Computed values

tetragonal IrHfBa in P4/nmm / r2SCAN meta-GGA / reflectivity (450 nm): 40 % / reflectivity (550 nm): 48 % / reflectivity (633 nm): 54 % / reflectivity (650 nm): 53 %
orthorhombic InCu2F6 in Pnnm / HSE06 hybrid DFT / largest unsigned sphere-projected magnetic moment among copper sites: 0.44 μB
tetragonal Rh9Ta2Ti in P4/mmm / r2SCAN meta-GGA / wavelength of the reflectance dip: 730 nm / dip reflectance: 56 %
Nb5IrPt4 in P4/mmm / r2SCAN meta-GGA (remark: metallic, and in good metals electrons carry most of the heat) / B/G: 2.08 / P-wave velocity VP: 5.29 km/s / shear wave velocity: 2.86 km/s / average elastic wave velocity vm: 3.20 km/s / θ_Debye: 377 K / lower limit of lattice thermal conductivity: 0.96 W/(m K)
trigonal ordered CdSe0.8S0.2 in P3m1 / r2SCAN+rVV10 shifted to the HSE06 gap / calculated absorption edge offset above Eg: 0.09 eV / E_onset (direct absorption, α = 10/μm): 3.16 eV / α_dir(589 nm): 4.8 per μm / ideal solar cell efficiency for a 0.5 μm thick absorber with direct absorption only: 27.9 %
trigonal In4Li5 in P-3m1 / r2SCAN meta-GGA / Drude plasma frequency: 4.48 eV / root-mean-square Fermi velocity: 9.91 ×10⁵ m/s / product of electrical resistivity ρ and carrier mean free path λ: 25.0 ×10⁻¹⁶ Ω m² / lowest plasma frequency ωp: 4.47 eV / ħω_p (max): 4.50 eV / ρ0λ along the best axis: 24.9 ×10⁻¹⁶ Ω m²
tetragonal Al4Mg4Y5 in I4/m / r2SCAN meta-GGA / absorptive part of the interband relative permittivity at 0.5 eV: 74 / absorptive part of the interband relative permittivity at 0.75 eV: 54 / absorptive part of the interband relative permittivity at 1 eV: 47 / absorptive part of the interband relative permittivity at 1.25 eV: 32 / absorptive part of the interband relative permittivity at 1.5 eV: 20 / absorptive part of the interband relative permittivity at 2 eV: 15
K2PaNp2Se6 in C2/m / r2SCAN+rVV10 shifted to the HSE06 gap / calculated absorption edge offset above Eg: 0.07 eV / E_onset (direct absorption, α = 10/μm): 2.79 eV / α_dir(589 nm): 0.00 per μm / ideal solar cell efficiency for a 0.5 μm thick absorber with direct absorption only: 16.5 %
tetragonal Al7CuBa2 in P-4m2 / r2SCAN meta-GGA / real part ε1 of the complex permittivity for 633 nm light: 0.68 / imaginary dielectric function ε2(633 nm): 29
orthorhombic Au2Pd3Ta in Cmmm / r2SCAN meta-GGA / reflectivity (450 nm): 59 % / reflectivity (550 nm): 53 % / reflectivity (633 nm): 56 % / reflectivity (650 nm): 57 %
tetragonal ZnAg8 in I4/mmm / r2SCAN meta-GGA / partial DOS of Ag 4d states at EF per eV and Ag atom: 0.036 / partial DOS of Zn 3d states at EF per eV and Zn atom: 0.004
monoclinic MoNb2O6 in C2/m / r2SCAN+U / saturation magnetization: 0.24 T